{"compound": "gas-phase dissociative electron attachment e⁻ + Ti(MeCp)I3 → Ti(MeCp)I2 + I⁻", "method": "PBE0-D3(BJ)//ωB97X-D3(BJ)", "remark": "not checked against measurements", "0 K thermochemical limit for the reaction [eV]": -0.70}